Within PBEsol on rescaled r²SCAN geometries, the bound vacancy–helium pair in molybdenum (space group Im-3m, #229) (He in 14-fold Mo coordination) (remark: not checked against measurements) is found to have a binding energy of interstitial He to the vacancy (positive if they attract, without zero-point energy) of 3.56 eV and a binding energy of interstitial He to the vacancy (positive if they attract, with zero-point energy from r2SCAN) of 3.57 eV.
Within r²SCAN+rVV10 on rescaled r²SCAN geometries, helium trapped by the nitrogen vacancy in titanium nitride (space group Fm-3m, #225) (He adjacent to 3 Ti and 3 N) (remark: not checked against measurements) is found to have a binding energy of interstitial He to the vacancy (positive if they attract, without zero-point energy) of 1.58 eV and a binding energy of interstitial He to the vacancy (positive if they attract, with zero-point energy from r2SCAN) of 1.63 eV.
Helium trapped by the copper vacancy in copper dialuminide (space group I4/mcm, #140) (He coordinated by 10 Al and 3 Cu, one Al atom displaced from its own site onto the Cu sublattice) was studied in RPBE on rescaled r²SCAN geometries (remark: not checked against measurements), where its binding energy of interstitial He to the vacancy (positive if they attract, without zero-point energy) equals 0.56 eV and its binding energy of interstitial He to the vacancy (positive if they attract, with zero-point energy from r2SCAN) equals 0.57 eV.
Helium trapped by the nitrogen vacancy in tantalum nitride (space group P-6m2, #187) (He adjacent to 2 N and 4 Ta) was studied in r²SCAN (remark: not checked against measurements), where its binding energy of interstitial He to the vacancy (positive if they attract, without zero-point energy) equals 1.52 eV and its binding energy of interstitial He to the vacancy (positive if they attract, with zero-point energy) equals 1.60 eV.